Calculations on rhombohedral Dy$_2$Cu$_{12}$Ga$_5$ (R$\bar{3}$m) with DFT-r2SCAN yield an E$_{form}$ of -0.24 eV atom⁻¹.
Calculations on VGa12Al6 (R-3) with DFT-r2SCAN yield an E$_{form}$ of 0.04 eV atom⁻¹.
Calculations on tetragonal LiCdAsS$_4$ (I$\bar{4}$) with r2SCAN+rVV10 yield an average Bader volume of Li of 3.6 Å³, an average Bader volume of Cd of 19.9 Å³, an average Bader volume of As of 14.3 Å³ and an average Bader volume of S of 32.4 Å³.
Calculations on Ni6SnSe2 (I4mm) with DFT-r2SCAN yield a 4p-projected electron count per Se site in the occupied bands of 4.5 and an occupied Se 4p band center relative to the Fermi level of -5.12 eV.